When trigonal SrMg5P4 [P-3m1] is calculated with r2SCAN+rVV10, the bulk modulus is 63 GPa.